- Nb3Sr4SbO14 (Cm): HSE06 hybrid DFT (remark: doubtful: it includes the strain energy of another functional's geometry) ΔE_mix vs. Cmc21 Sr2Nb2O7 and Cmc21 Sr2Sb2O7 -5.693 meV atom⁻¹
- NbSr4Sb3O14 (Cm): PBEsol0 (remark: doubtful: it includes the strain energy of another functional's geometry) ΔE_mix vs. Cmc21 Sr2Nb2O7 and Cmc21 Sr2Sb2O7 -7.100 meV atom⁻¹
- NbSr2SbO7 (Cm): DFT (PBEsol) (remark: doubtful: the cell and its end members may not have kept one structure) ΔE_mix vs. Cmc21 Sr2Nb2O7 and Cmc21 Sr2Sb2O7 -13.14 meV atom⁻¹